Calculated properties

hybrid DFT (HSE06) gives PaSc7Bi7AcSr16O48 in #1 a magnetic moment per atom of 0.00 μB per atom.
r2SCAN+D4 predicts that YSb4Te2 in #166 has an area-weighted mean surface energy from the Wulff construction of 0.43 J m⁻², a proportion of the equilibrium particle surface occupied by the dominant facet type of 36 %, a degree of flatness of the equilibrium particle shape of 1.72, an elongation of the equilibrium crystal habit of 1, a sphericity of the Wulff shape of 0.89 and an E_f of a 5 nm nanoparticle of -0.455 eV atom⁻¹.
DFT (r2SCAN) predicts that GaFe8 in #139 has a mass per unit volume of 7.96 g/cm³, an energy above the convex hull of competing phases of 18 meV atom⁻¹, an atomization energy per atom of 4.50 eV atom⁻¹ and a Fermi-level density of states of 0.54 per eV per atom.
RPBE gives the (0001) face of Pt2Ta8C7 in #164 (remark: on (0001), O next to Pt, H to Pt and Ta) a RPBE dissociative adsorption energy of H2O (adjacent fragments) of 0.76 eV.
DFT (r2SCAN) predicts that Ba2Nb7O8Cl2 in I4/mmm has a formation energy of -2.41 eV atom⁻¹.
HSEsol predicts that RbPb26Se26F in R3m has a mass per unit volume of 8.18 g/cm³ and an energy above the convex hull of competing phases of 19 meV atom⁻¹.
Measurements on SiC (phase not stated) find a hole mass of 1 m_e (mean value). DFT (r2SCAN) gives SiC in Pnma a vertical energy gap from the conduction band edge to the next band up of 0.04 eV, a minimum splitting between the top two valence bands near the VBM of 0.00 eV, an effective hole mass mh* along the direction of smallest mass of 0.79 mₑ, a hole effective mass in the heaviest direction of 2.69 mₑ, a splitting between the spin-up and spin-down valence band maxima of 0.00 eV and a vertical energy spacing from the valence band edge to the next band below of 0.02 eV.
DFT (r2SCAN) predicts that Pd3Co2 in #139 has an average volume per atom of 13.5 Å^3/atom.
DFT-PBEsol gives the (11-1) face of TaMgLi3O5 in #2 a surface energy σ of 0.79 J m⁻².
r2SCAN+rVV10 predicts that the (001) face of TaHfSe4 in #11 has a surface energy σ of 0.19 J m⁻².
DFT (r2SCAN) gives SnPbZr3C2 in #10 a mass per unit volume of 8.16 g/cm³, an atomization energy per atom of 6.19 eV atom⁻¹ and a Fermi-level density of states of 0.283 per eV per atom.
DFT (r2SCAN) predicts that Al4Zr6N3 in #12 has a mass per unit volume of 5.69 g/cm³, an energy above the convex hull of competing phases of 74 meV atom⁻¹, an atomization energy per atom of 5.98 eV atom⁻¹ and a Fermi-level density of states of 0.34 per eV per atom.
DFT (r2SCAN) gives the (102) face of VTi3C3N in #47 an electron work function of 3.70 eV.
DFT (r2SCAN) predicts that the (001) face of In2CaO4 in #91 (remark: may be polar) has a surface energy σ of 1.63 J m⁻².
DFT (r2SCAN) gives a neutral N vacancy in Li5CoN3 in C2/m (N-rich) an E_form of 0.91 eV.
r2SCAN, with the LDA for the positron predicts that PdBeSe2 in #131 has a positron bulk lifetime τb of 201 ps.
r2SCAN+rVV10 gives RuIn15Sb16 in I-4m2 a bulk modulus B0 of 47 GPa.
DFT (r2SCAN) predicts that the (110) face of SnGaCo in #216 (spin-paired calculation) has an electron work function of 4.55 eV.
DFT (r2SCAN) predicts that TiPd2Zn in Fm-3m has a bulk modulus B0 of 169 GPa.
DFT (r2SCAN) gives Al3FeTa2 in #194 a bulk modulus B0 of 172 GPa.
hybrid DFT (HSE06) gives GaBe2PN4 in #7 a smallest vertical energy difference, up to 5 eV, between the electron band and the next band near the conduction band edge in HSE06 of 0.05 eV.
r2SCAN+U gives Co2Ca3Ge3O12 in #230 a bulk modulus B0 of 140 GPa.
r2SCAN+rVV10 gives the (100) face of RuPtP8F24 in #35 a surface energy σ of 0.08 J m⁻².
DFT-PBEsol predicts that Hf6YN9 in #148 has an average volume per atom of 13.6 Å^3/atom.